When Mg2HfGeO6 in R3 is calculated with RPA@r2SCAN, the mixing energy relative to MgGeO3 and MgHfO3 in the R-3 structure is 27.75 meV atom⁻¹.